Simulation summary

When NaZn4As3 (#166) is calculated with r2SCAN, the frequency of the strongest IR mode is 112 cm⁻¹, the maximum IR mode intensity is 1232 km/mol, the total IR intensity is 2451 km/mol and the highest infrared-active longitudinal optical mode frequency is 255 cm⁻¹.
When Ca2HfO4 (Pbam) is calculated with r2SCAN, the frequency of the strongest IR mode is 290 cm⁻¹, the maximum IR mode intensity is 1813 km/mol, the total IR intensity is 5645 km/mol and the highest infrared-active longitudinal optical mode frequency is 644 cm⁻¹.